* alpha-cesium chloride(110) slab, 8.4 Å film: DFT (r2SCAN) average nearest-neighbor distance ⟨dNN⟩ 3.555 Å, slab thickness between the outermost nuclei 5.782 Å, shortest interatomic contact 3.554 Å
* Cd2SeTe(11-20) slab in P3m1, 9.1 Å film: DFT-PBE average nearest-neighbor distance ⟨dNN⟩ 2.681 Å, slab thickness between the outermost nuclei 7.545 Å, shortest interatomic contact 2.604 Å